Relaxed structures from a DFT study of C on O's site next to Y on Zr's site in HfZrO4 (Pc); polar orthorhombic phase, Hf and Zr in alternate (001) planes, at a 3-fold site of O

They can include metastable forms, forms that only their symmetry keeps from distorting, and reference structures, such as a clean host or a free molecule. Many lattices were held, and may come from another functional. Learned potentials proposed many of the starting structures, and made any amorphous part.

A supercell with the defect (1 C, 16 Hf, 63 O, 1 Y and 15 Zr atoms, charge +1), relaxed in r2SCAN:
96
Lattice="10.5309 0 -0.0159 -0.0154 5.0511 10.1562 5.2654 -10.1022 -0.008" pbc="T T T"
Hf 13.333 -6.201 0.029
Hf 5.454 -3.867 0.013
Hf 10.71 -3.872 -0.012
Hf 2.845 -1.205 -0.001
Hf 8.022 -6.148 0.067
C 6.035 -7.343 0.284
O 11.983 -5.246 1.248
O 4.039 -4.801 1.218
O 6.716 -0.148 1.245
O 6.82 -4.949 1.266
O 9.382 -4.891 1.27
O 1.424 -0.107 1.274
O 4.096 0.19 1.253
O 9.343 0.152 1.291
O 13.887 -7.283 1.731
O 11.196 -7.922 1.783
O 8.466 -7.213 1.835
O 11.235 -2.884 1.809
O 5.95 -2.79 1.793
O 8.602 -2.148 1.783
O 3.302 -2.111 1.853
Y 5.253 -6.278 2.512
Zr 10.381 -6.232 2.532
Zr 13.054 -3.875 2.515
Zr 7.738 1.204 2.536
Zr 7.793 -3.788 2.611
Zr 5.141 -1.171 2.556
Zr 10.383 -1.227 2.572
Zr 2.595 1.102 2.574
O 11.768 -5.24 3.78
O 9.16 -4.864 3.824
O 3.88 -4.84 3.817
O 1.254 -0.194 3.822
O 6.494 -0.163 3.822
O 3.861 0.192 3.84
O 9.132 0.194 3.818
O 6.57 -5.151 3.857
O 7.028 -7.829 4.125
O 12.398 -7.879 4.322
O 9.738 -7.275 4.318
O 9.782 -2.21 4.344
O 15.026 -7.284 4.436
O 12.436 -2.874 4.383
O 7.145 -2.795 4.392
O 4.543 -2.166 4.401
Hf 8.04 -6.222 5.025
Hf 13.351 -6.211 5.03
Hf 5.424 -3.879 5.072
Hf 10.709 -3.898 5.057
Hf 2.801 -1.202 5.111
Hf 8.073 -1.148 5.085
Hf 10.688 1.146 5.074
Hf 5.443 1.201 5.074
O 6.653 -5.261 6.318
O 11.907 -5.26 6.303
O 9.271 -4.863 6.319
O 14.553 -4.857 6.311
O 6.671 -0.188 6.329
O 11.954 -0.198 6.336
O 4.047 0.198 6.324
O 9.309 0.177 6.347
O 3.288 2.862 6.845
O 5.947 -2.92 6.937
O 11.187 -2.888 6.88
O 3.338 -2.164 6.947
O 8.553 -2.174 6.903
O 0.698 2.137 6.877
O 5.929 2.165 6.876
O 8.554 2.887 6.89
Zr 15.603 -6.291 7.524
Zr 5.14 -1.147 7.548
Zr 10.343 -6.24 7.588
Zr 7.733 -3.917 7.555
Zr 12.954 -3.876 7.565
Zr 10.339 -1.19 7.648
Zr 2.484 1.155 7.638
Zr 7.73 1.183 7.617
O 6.544 -5.377 8.822
O 14.311 -4.905 8.828
O 11.71 -5.224 8.865
O 9.092 -4.844 8.891
O 6.48 -0.165 8.871
O 11.732 -0.192 8.893
O 3.863 0.09 8.872
O 9.108 0.239 8.906
O 12.485 -2.847 9.41
O 9.752 -2.186 9.447
O 7.145 2.227 9.39
O 4.512 2.85 9.411
O 4.831 -2.215 9.544
O 1.938 2.143 9.48
O 9.829 2.906 9.453
O 7.074 -2.889 9.559
Hf 5.351 -4.254 10.061
Hf 10.701 -3.853 10.122
Hf 8.012 3.856 10.14

A supercell with the defect (1 C, 16 Hf, 63 O, 1 Y and 15 Zr atoms, charge +1), relaxed in HSE06:
96
Lattice="10.5309 0 -0.0159 -0.0154 5.0511 10.1562 5.2654 -10.1022 -0.008" pbc="T T T"
Hf 13.327 -6.2 0.04
Hf 5.456 -3.858 0.026
Hf 10.707 -3.868 -0.005
Hf 2.844 -1.211 0.005
Hf 8.03 -1.2 -0.001
Hf 8.019 -6.152 0.079
C 6.039 -7.339 0.258
O 4.045 -4.806 1.221
O 11.994 -5.232 1.255
O 6.826 -4.945 1.273
O 9.393 -4.904 1.275
O 1.441 -0.088 1.278
O 6.733 -0.133 1.254
O 9.359 0.132 1.303
O 4.111 0.181 1.265
O 13.9 -7.302 1.713
O 11.21 -7.902 1.771
O 8.478 -7.23 1.822
O 11.251 -2.866 1.793
O 5.966 -2.771 1.777
O 8.619 -2.171 1.772
O 3.318 -2.127 1.838
Y 5.245 -6.272 2.515
Zr 10.379 -6.233 2.543
Zr 13.053 -3.87 2.525
Zr 7.738 1.211 2.549
Zr 7.79 -3.788 2.621
Zr 5.141 -1.174 2.568
Zr 10.384 -1.234 2.586
Zr 2.601 1.103 2.587
O 11.755 -5.229 3.784
O 9.146 -4.874 3.829
O 3.866 -4.849 3.824
O 1.241 -0.183 3.822
O 6.478 -0.148 3.826
O 3.849 0.176 3.845
O 9.116 0.177 3.822
O 6.558 -5.143 3.864
O 7.02 -7.82 4.109
O 12.385 -7.866 4.307
O 9.725 -7.288 4.302
O 9.771 -2.224 4.331
O 15.008 -7.302 4.41
O 12.423 -2.861 4.364
O 7.133 -2.781 4.37
O 4.532 -2.181 4.383
Hf 8.036 -6.227 5.033
Hf 13.352 -6.218 5.04
Hf 5.424 -3.876 5.084
Hf 10.709 -3.896 5.068
Hf 2.799 -1.21 5.121
Hf 8.069 -1.154 5.096
Hf 5.44 1.208 5.083
Hf 10.683 1.151 5.076
O 6.667 -5.248 6.328
O 11.919 -5.246 6.311
O 9.281 -4.874 6.33
O 14.568 -4.873 6.322
O 6.679 -0.178 6.339
O 11.965 -0.186 6.34
O 4.058 0.187 6.33
O 9.318 0.167 6.352
O 3.3 2.847 6.834
O 5.963 -2.901 6.922
O 11.204 -2.871 6.868
O 3.353 -2.183 6.932
O 8.566 -2.191 6.889
O 0.709 2.156 6.855
O 5.942 2.182 6.864
O 8.568 2.871 6.879
Zr 15.604 -6.297 7.537
Zr 10.342 -6.241 7.597
Zr 7.732 -3.917 7.565
Zr 12.955 -3.875 7.577
Zr 5.139 -1.144 7.555
Zr 2.479 1.156 7.642
Zr 7.728 1.187 7.628
Zr 10.334 -1.192 7.655
O 6.527 -5.363 8.828
O 14.305 -4.91 8.842
O 11.698 -5.211 8.868
O 9.078 -4.859 8.894
O 11.714 -0.178 8.893
O 6.464 -0.145 8.873
O 3.841 0.074 8.868
O 9.093 0.226 8.907
O 12.482 -2.834 9.395
O 9.749 -2.199 9.429
O 7.139 2.24 9.38
O 4.503 2.839 9.398
O 9.818 2.891 9.433
O 7.07 -2.871 9.541
O 4.847 -2.214 9.535
O 1.926 2.156 9.459
Hf 5.35 -4.247 10.077
Hf 10.702 -3.847 10.134

A supercell with the defect (1 C, 16 Hf, 63 O, 1 Y and 15 Zr atoms, charge +1), relaxed in PBEsol:
96
Lattice="10.5309 0 -0.0159 -0.0154 5.0511 10.1562 5.2654 -10.1022 -0.008" pbc="T T T"
Hf 13.329 -6.199 0.029
Hf 5.454 -3.868 0.01
Hf 10.709 -3.87 -0.014
Hf 2.846 -1.206 -0.001
Hf 8.023 -6.148 0.07
C 6.038 -7.334 0.268
O 4.036 -4.802 1.224
O 11.979 -5.243 1.254
O 6.812 -4.952 1.274
O 9.377 -4.889 1.278
O 1.422 -0.11 1.282
O 6.716 -0.145 1.252
O 9.342 0.149 1.301
O 4.097 0.189 1.261
O 13.889 -7.287 1.725
O 11.202 -7.917 1.78
O 8.473 -7.218 1.836
O 11.239 -2.88 1.807
O 5.957 -2.785 1.785
O 8.606 -2.152 1.78
O 3.308 -2.117 1.85
Y 5.247 -6.273 2.503
Zr 10.377 -6.232 2.532
Zr 13.049 -3.875 2.514
Zr 7.737 1.204 2.536
Zr 7.791 -3.788 2.611
Zr 5.14 -1.17 2.555
Zr 10.379 -1.227 2.574
Zr 2.591 1.099 2.576
O 11.766 -5.241 3.782
O 9.156 -4.863 3.828
O 3.878 -4.839 3.819
O 1.252 -0.194 3.826
O 6.492 -0.163 3.825
O 3.859 0.191 3.844
O 9.13 0.193 3.821
O 6.567 -5.155 3.859
O 7.036 -7.834 4.127
O 12.4 -7.881 4.316
O 9.741 -7.27 4.315
O 9.782 -2.209 4.339
O 15.028 -7.282 4.424
O 12.437 -2.877 4.376
O 7.145 -2.798 4.385
O 4.545 -2.164 4.394
Hf 8.04 -6.222 5.025
Hf 13.354 -6.211 5.029
Hf 5.425 -3.88 5.071
Hf 10.711 -3.9 5.056
Hf 2.802 -1.203 5.111
Hf 8.074 -1.149 5.084
Hf 10.69 1.147 5.073
Hf 5.444 1.203 5.073
O 6.652 -5.259 6.325
O 11.906 -5.259 6.31
O 9.27 -4.862 6.327
O 14.553 -4.857 6.318
O 6.671 -0.186 6.335
O 11.953 -0.197 6.345
O 4.045 0.2 6.33
O 9.309 0.177 6.354
O 3.292 2.861 6.845
O 5.954 -2.914 6.935
O 11.192 -2.882 6.875
O 3.344 -2.168 6.944
O 8.559 -2.178 6.899
O 0.702 2.143 6.874
O 5.934 2.169 6.874
O 8.559 2.882 6.885
Zr 15.599 -6.289 7.525
Zr 5.139 -1.143 7.543
Zr 10.338 -6.238 7.587
Zr 7.73 -3.918 7.555
Zr 12.949 -3.876 7.564
Zr 10.335 -1.189 7.648
Zr 2.481 1.155 7.636
Zr 7.728 1.181 7.616
O 6.544 -5.38 8.823
O 14.308 -4.902 8.832
O 11.709 -5.225 8.867
O 9.089 -4.843 8.895
O 6.477 -0.165 8.872
O 11.729 -0.192 8.896
O 3.861 0.089 8.874
O 9.107 0.241 8.909
O 12.485 -2.847 9.404
O 9.752 -2.184 9.441
O 7.148 2.222 9.386
O 4.513 2.852 9.405
O 9.83 2.911 9.448
O 4.842 -2.21 9.542
O 1.938 2.14 9.475
O 7.073 -2.895 9.563
Hf 5.351 -4.258 10.066
Hf 10.702 -3.851 10.122
Hf 8.011 3.856 10.139

A supercell with the defect (1 C, 16 Hf, 63 O, 1 Y and 15 Zr atoms, charge +1), relaxed in RPBE:
96
Lattice="10.5309 0 -0.0159 -0.0154 5.0511 10.1562 5.2654 -10.1022 -0.008" pbc="T T T"
Hf 13.335 -6.206 0.022
Hf 5.45 -3.87 0.003
Hf 8.023 -6.147 0.058
C 6.044 -7.348 0.302
O 11.969 -5.259 1.244
O 4.032 -4.8 1.219
O 6.698 -0.158 1.242
O 4.08 0.203 1.245
O 6.805 -4.957 1.265
O 9.366 -4.871 1.269
O 1.405 -0.127 1.276
O 9.328 0.173 1.289
O 11.185 -7.931 1.8
O 13.882 -7.272 1.755
O 11.225 -2.896 1.831
O 5.938 -2.8 1.814
O 8.588 -2.129 1.805
O 8.456 -7.197 1.857
O 3.291 -2.102 1.871
Y 5.265 -6.293 2.496
Zr 10.375 -6.226 2.52
Zr 13.055 -3.881 2.503
Zr 5.137 -1.162 2.544
Zr 7.734 1.203 2.525
Zr 7.79 -3.79 2.6
Zr 10.38 -1.221 2.559
Zr 2.581 1.102 2.554
O 11.777 -5.255 3.768
O 6.574 -5.165 3.841
O 3.892 -4.83 3.802
O 9.166 -4.847 3.814
O 1.262 -0.206 3.814
O 6.503 -0.18 3.813
O 3.864 0.215 3.827
O 9.142 0.214 3.808
O 7.036 -7.843 4.125
O 12.419 -7.901 4.336
O 9.76 -7.249 4.334
O 15.051 -7.26 4.449
O 12.461 -2.899 4.401
O 7.169 -2.822 4.414
O 9.807 -2.182 4.363
O 4.565 -2.14 4.416
Hf 8.04 -6.223 5.014
Hf 13.353 -6.208 5.018
Hf 10.711 -3.898 5.046
Hf 5.421 -3.882 5.058
Hf 2.801 -1.199 5.099
Hf 8.074 -1.146 5.075
Hf 10.689 1.144 5.068
Hf 5.443 1.201 5.066
O 6.635 -5.275 6.311
O 11.893 -5.273 6.298
O 9.257 -4.852 6.312
O 14.538 -4.844 6.305
O 6.657 -0.199 6.325
O 11.939 -0.21 6.335
O 4.032 0.209 6.322
O 9.294 0.189 6.346
O 11.172 -2.899 6.899
O 8.539 -2.161 6.928
O 0.689 2.123 6.903
O 5.918 2.154 6.894
O 3.276 2.868 6.858
O 8.544 2.894 6.905
O 5.931 -2.936 6.962
O 3.325 -2.152 6.966
Zr 15.599 -6.29 7.512
Zr 7.728 -3.921 7.541
Zr 5.137 -1.151 7.539
Zr 10.338 -6.235 7.574
Zr 12.95 -3.877 7.551
Zr 10.335 -1.184 7.639
Zr 2.484 1.148 7.632
Zr 7.726 1.178 7.606
O 6.557 -5.393 8.809
O 14.312 -4.897 8.811
O 11.717 -5.239 8.854
O 9.098 -4.826 8.879
O 6.489 -0.184 8.863
O 11.744 -0.21 8.887
O 3.878 0.1 8.87
O 9.12 0.259 8.896
O 12.503 -2.87 9.424
O 7.164 2.204 9.403
O 4.531 2.87 9.42
O 9.767 -2.162 9.462
O 1.959 2.121 9.496
O 9.851 2.935 9.475
O 7.09 -2.917 9.586
O 4.838 -2.212 9.556
Hf 5.35 -4.261 10.048
Hf 10.702 -3.851 10.109
Hf 10.697 1.18 10.136
Hf 2.831 3.848 10.147
Hf 8.009 3.859 10.129
